formula	space group	theory	remark	formation energy [eV/atom]
N1 P1 Ru1	P2_1/c	N12	doubtful: it includes the strain energy of another functional's geometry	0.0
H1 La1 O1	R-3m	DFT (r2SCAN)	-	-2.5
orthorhombic perovskite YGaO3	-	DFT (r2SCAN)	-	-3.0
boron subarsenide (B6As)	-	DFT-PBEsol	-	-0.2
Ge2 Mg1 O5	Cmcm	DFT-PBEsol	-	-2.0
Ag1 Rh7	Fm-3m	BEEF-vdW	-	0.1
Al1 Mo5 W4	P4/mmm	hybrid DFT (HSE06)	-	0.0
InAlTe2	I4/mcm	DFT (r2SCAN)	-	-0.5